{"compound": "GaMg₂AgS₄", "space_group": "Pmn2₁", "method": "r²SCAN", "magnetic moment per atom [Bohr magnetons per atom]": 0.00}
{"compound": "ScNbNi2Sn2", "space_group": "I-42d", "method": "r²SCAN", "magnetic moment per atom [Bohr magnetons per atom]": 0.00}
{"compound": "ScBi₁₆Gd₁₅O₄₈", "space_group": "R3", "method": "r²SCAN", "remark": "the magnetic order is undecided", "magnetic moment per atom [Bohr magnetons per atom]": 0.09}
{"compound": "Zr₃AsTe₃", "space_group": "P2₁/m", "method": "r²SCAN", "magnetic moment per atom [Bohr magnetons per atom]": 0.00}
{"compound": "hafnium molybdate", "space_group": "P3̄1c", "method": "r2SCAN+D4", "magnetic moment per atom [Bohr magnetons per atom]": 0.00}
{"compound": "InZr₃N", "space_group": "Cmcm", "method": "LDA", "magnetic moment per atom [Bohr magnetons per atom]": 0.00}
{"compound": "GdNiGa2", "space_group": "Cmmm", "method": "r²SCAN", "magnetic moment per atom [Bohr magnetons per atom]": 0.00}
{"compound": "PbLa₃N", "space_group": "Pm3̄m", "method": "r2SCAN+rVV10", "magnetic moment per atom [Bohr magnetons per atom]": 0.00}
{"compound": "GaCd₂CuTe₄", "space_group": "I4̄", "method": "r²SCAN", "magnetic moment per atom [Bohr magnetons per atom]": 0.00}
{"compound": "PdTc₂Ti₃", "space_group": "P4/mmm", "method": "r²SCAN", "magnetic moment per atom [Bohr magnetons per atom]": 0.00}
{"compound": "CuBi₂KS₄", "space_group": "Cmc2₁", "method": "r²SCAN", "magnetic moment per atom [Bohr magnetons per atom]": 0.00}
{"compound": "Al₂NiSr", "space_group": "Cmcm", "method": "r²SCAN", "magnetic moment per atom [Bohr magnetons per atom]": 0.00}
{"compound": "Fe₄Ti₄Si₇", "space_group": "I4/mmm", "method": "r²SCAN", "magnetic moment per atom [Bohr magnetons per atom]": 0.00}
{"compound": "RhZrAs", "space_group": "F4̄3m", "method": "r²SCAN", "magnetic moment per atom [Bohr magnetons per atom]": 0.00}
{"compound": "Ti3P", "space_group": "P42/n", "method": "r²SCAN", "magnetic moment per atom [Bohr magnetons per atom]": 0.00}
{"compound": "C49-titanium disilicide", "method": "GGA-PBEsol", "magnetic moment per atom [Bohr magnetons per atom]": 0.00}